HISS gives orthorhombic CuTe2 (Pnnm, No. 58) a near-Fermi-level density of states (DOS, window half-width ≈ 0.2 eV) of 0.428 states/eV per atom.

DFT (PBEsol) predicts that rhombohedral V3Mo3Au2 (R32, No. 155) (remark: doubtful) has a near-Fermi-level density of states (DOS, window half-width ≈ 0.2 eV) of 1.221 states/eV per atom.